* bare anatase TiO2(101), ordered monolayer of the phosphonic acid C6H6F9O3P (R-PO(OH)2 → RPO3H* + H*, R = 1H,1H,2H,2H-perfluorohexyl, H* on a surface anion), 3.45 molecules per nm², 2 per cell: rev-vdW-DF2 (remark: this kind of calculation missed its lab check) monolayer thickness (from the uncoated surface's top atom to the molecules', not counting H) 9.9 Å
* Re–Os pair (neutral atoms, isolated), lowest-energy state found, with respect to the isolated atoms: scalar-relativistic ωB97M-V (remark: not checked against measurements; lacks spin-orbit coupling, which matters here) interaction energy (1.8 Å apart) 0.503 eV, interaction energy (2 Å apart) -1.397 eV
* non-crystalline In–Ga–Zn oxide with [In]:[Ga]:[Zn] = 2:1:2, Zn atom (bonded to 4 O; to 5 O without the defect; 2.80 Å from the defect) at an O vacancy (charge +2; the missing O was bonded to 2 In and 1 Zn; nearest metals In at 1.7 Å, In at 2.4 Å, Zn at 2.8 Å, Ga at 3.1 Å and Zn at 3.5 Å): LAK on r2SCAN geometries (remark: such values missed their lab check; a learned potential made the glass) quadrupole coupling C_Q of ⁶⁷Zn 11.4 MHz
* amorphous SiO2 with one OH group to six Si (modelled as Si36O75H6), reaction Si-O + CH3OH → Si-OCH3 + H-O of one molecule with one Si-O bond, lowest found in a search over such bonds: rev-vdW-DF2 on r2SCAN+rVV10 geometries (remark: the same calculation in r2SCAN+rVV10 missed its lab check on reaction energies; the glass is a bond-switching model) reaction energy (from the free gas and the empty glass, negative if favourable) -0.71 eV
* a-Si:H with C_H = 10 at.% (simulation cell: H₁₂Si₁₀₈), reaction Si-Si + HBr → Si-Br + H-Si of one molecule with one Si-Si bond, attack on Si bonded to 4 Si at one representative 2.31 Å bond, displacing Si bonded to 4 Si at 100°, 103° and 109° to the breaking bond: PBE0-D3(BJ) on r2SCAN+rVV10 geometries (remark: a learned potential made the glass; the molecule splits at another bond first; the attacked bond doesn't fully break) calculated gap of the cell at Γ (in the product) 2.00 eV
* Cu (space group Fm-3m), cleavage through a sheet of Mn on Cu sites in the (111) plane, 18.09 Mn per nm² or 1 per primitive cell of the plane, neutral cell, cut between atomic planes 2.06 Å apart, with Mn on the relaxed surface after cleaving: r2SCAN work function (of the face with Mn) 4.25 eV
* clean platinum (111) surface, reaction H2O → OH* + H* (dissociative adsorption), 1.07 nm² surface cell: transition-state theory on r2SCAN+rVV10 (remark: this method missed its lab check on barriers; its electronic state is in doubt) log10 of the rate constant of crossing the barrier in s⁻¹ (from the adsorbed state, 300 °C) 4.8, log10 of the rate constant of crossing the barrier in s⁻¹ (from the adsorbed state, 400 °C) 5.8
* amorphous In-Zn oxide (In:Zn = 1:1), In atom (bonded to 5 O; 3.08 Å from the defect) at interstitial H (charge -1; as a hydroxyl; nearest metals Zn at 2.5 Å, Zn at 2.5 Å, In at 2.6 Å, In at 2.9 Å and In at 3.1 Å): HSE06 on r2SCAN geometries (remark: such values missed their lab check, which had only other elements; a learned potential made the glass; it may ionize in a larger cell; metals trap two of the electrons, and in HSE06 such forms are almost never as stable as charge +1; includes a lasting rearrangement of the glass) quadrupole coupling C_Q of ¹¹⁵In 256 MHz